Computed values

## trigonal V2TiHf2Se10 (space group P-3m1), neutral Li_i, vs. pure elements, 45 atoms/cell
TM results
remark: doubtful: it includes the strain energy of another functional's geometry
E_form: -1.8 eV

## VPdS2 (space group P-6m2), neutral Pd vacancy, 36-atom cell, from the pure elements
PET-OMAD-S (machine-learned potential) results
E_form: 1.2 eV

## Mg3Y3Au2Cu (space group P-62m), (10-10) surface, 19.6 Å film
HSE06 results
calculated bandgap energy: 0.0 eV

## monoclinic CaSr5SSe3Te2 (space group Cm)
HSE06 results
average distance from Ca to its 6 nearest neighbors: 3.113 Å
average distance from Sr to its 6 nearest neighbors: 3.182 Å

## trigonal HgCd2SSe2 (space group P3m1), As_Se (next to 1 Cd and 3 Hg), 1/8 substitution
PET-OMat-S (machine-learned potential) results
energy of substitution: 1.2 eV

## monoclinic CuSr2B2O6 (space group P21/c), neutral Va_O (site 1 of 3), supercell of 44 atoms
PBEsol results
average outward displacement of the defect's nearest neighbors: -0.365 Å
displacement d_max of the most displaced host atom: 1.873 Å

## Pt2VSSe5, two-dimensional structure
GAM results
remark: doubtful
IP: 5.1 eV

## trigonal AgPt2S3 (space group P-3m1), neutral Pt_Ag, vs. pure elements, 36 atoms/cell
HSE06 results
remark: doubtful: it includes the strain energy of another functional's geometry
E_form: 1.7 eV

## double perovskite CoFeLa2O6 (space group R-3)
PBEsol+DMFT results
highest long-lived on-site d-electron moment in the paramagnetic (PM) phase: 4.519 μ_B
largest equal-time local magnetic moment of any d shell: 4.575 μ_B

## ScFe4Ga (space group F-43m), neutral Fe vacancy, 24-atom cell, from the pure elements
HSE06 results
remark: doubtful: it includes the strain energy of another functional's geometry
E_form: 1.1 eV

## monoclinic Ru2BaO8 (space group C2/m), (110) surface plane, 14.1 Å thick
HSE06 results
IP: 7.1 eV

## MnNiGe (space group Pnma), (001) surface, 7.0 Å film
PBEsol results
calculated bandgap energy: 0.0 eV